First-principles data

LaCrZnAl₃ (Pmma) | DFT (PBE) | max. atomic spin moment ms 2.200 μB